First-principles data

Crystal, Symmetry, Case, measured, Method, Remark, Result
AlMo2WN4, Cm, -, -, DFT-PBE, -, mean atomic volume 12.5 Å^3/atom
cubic BaSnO3, Pm-3m, -1.2% biaxial strain in the (110) plane, -, DFT-PBE, -, lowest optical phonon frequency at Γ (imaginary shown as negative) 118.4 1/cm
TaLaBa2O6, R-3, -1.5% axial strain in the [0001] direction, -, DFT-PBE, -, electron band mass 0.79 m0
211 MAX phase AlTi2C, -, at a pressure of 12 GPa, -, DFT-PBEsol, -, electronic DOS in a window of about ±0.2 eV centered on the Fermi energy 0.344 states/eV per atom
Mg3ZnO4, Cmmm, -, -, DFT-PBEsol, -, shear modulus (VRH average) 105.5 GPa; VRH Young's modulus 260.7 GPa; relative energy vs. the R-3m polymorph -2.94 meV per atom
gamma-HMnO2, -, -, -, WC, -, magnetization M 0.00 μB per atom
PbMo6Se4S4, P-1, -, -, DFT-PBE, -, distance from lead to the furthest atom in its first coordination sphere 3.299 Å
GeSc2Se2Te2, Imm2, "uniaxial strain ∥ [010]: +1%, transverse dimensions constant", -, DFT-PBEsol, -, ⟨dNN⟩ 2.699 Å; minimum first-shell coordination distance d_min of Sc 2.606 Å; distance from scandium to the furthest atom in its first coordination sphere 2.910 Å
In6PAs4Sb, R3, -, -, PET-OMAD-S (machine-learned potential), -, mean atomic volume 28.7 Å^3/atom
ordered Mn3Ga0.5Al0.5, Cmmm, "(001) biaxial strain, ε = +2.4%", -, DFT-PBEsol, doubtful, E(ε) − E(0) 12.21 meV per atom
WMoS2Se2, P-6m2, -, -, optB86b-vdW, doubtful, hole eff. mass (directional harmonic avg.) 0.844 m0
PdSe2, Pa-3, -1.5% biaxial strain in the (110) plane, -, DFT-PBEsol, -, electronic DOS in a window of about ±0.4 eV centered on the Fermi energy 0.575 states/eV per atom; E(ε) − E(0) 3.363 meV per atom; avg. in-plane stress (+ = tension) -1.817 GPa
NiCoGe2, Pmc21, "uniaxial strain ∥ [010]: +1%, transverse dimensions constant", -, MACE-MPA-0 (machine-learned potential), -, E(ε) − E(0) 0.727 meV per atom; uniaxial normal stress (compression negative) 1.730 GPa
Li6CS, P-6m2, -, -, DFT-PBE, -, C33 92.08 GPa; C44 22.36 GPa; Poisson's ratio (Hill) 0.244; vL (polycrystal) 7.030 km s⁻¹; transverse sound velocity vt of the polycrystalline aggregate 4.091 km s⁻¹; Debye temperature from elastic constants 580.0 K
Mg6SeTe5, Cmmm, "(001) biaxial strain, ε = +0.8%", -, DFT-PBEsol, -, E(ε) − E(0) 1.062 meV per atom; avg. in-plane stress (+ = tension) 0.855 GPa
pyrochlore lanthanum dititanate, -, "(001)-plane biaxial strain: +2%, cell clamped out of plane", -, DFT-PBEsol, -, ⟨dNN⟩ 2.078 Å; minimum first-shell coordination distance d_min of Ti 2.000 Å; distance from titanium to the furthest atom in its first coordination sphere 2.017 Å
Ni3PdGe2Si2, Pm, -, -, rev-vdW-DF2, -, electronic DOS in a window of about ±0.2 eV centered on the Fermi energy 0.295 states/eV per atom
GaNi2Tm6, Immm, -, -, DFT-PBE, -, heat of formation -0.40 eV per atom
ordered Sc2OsIn0.5Al0.5, Pmmm, -, -, PW91, -, electronic DOS in a window of about ±0.2 eV centered on the Fermi energy 0.334 states/eV per atom
ordered PbHf0.5Ti0.5S3, Pmm2, -, -, DFT-PBE, -, mean atomic volume 26.0 Å^3/atom
HfTiO4, C2/m, -1.2% biaxial strain in the (001) plane, "HfTiO4 (orthorhombic, Pbcn): optical gap 3.42 eV (nanostructure, nanocrystalline sputtered film, allowed indirect transition, optical transmission)", DFT-PBE, -, computed VBM–CBM gap 2.77 eV
RuO2, P42/mnm, -2.4% biaxial strain in the (001) plane, -, DFT-PBEsol, -, strain perpendicular to the (001) plane 1.783 %
CuZr, Cmcm, -, -, AM05, -, heat of formation -0.10 eV per atom
ordered InGa0.5Al0.5O3, P-6m2, -1.5% axial strain in the [11-20] direction, -, DFT (LDA), -, mean atomic volume 10.9 Å^3/atom